Simulation summary

crystal; case; theory; remark; energy of the equally strained crystal that it was cut from relative to the bulk monoclinic (P21/c) phase without strain [meV per cation]; vacuum level at the polarization's positive face minus that at its negative face [eV]
isolated slab with 5 metal-atom layers built from bulk ferroelectric Pca21 ZrO2 in the (111) orientation; polar axis ∥ c, biaxial strain ε = +1.5%, uncapped; PBEsol on r2SCAN+rVV10 geometries; not checked against measurements; 73.2; -1.07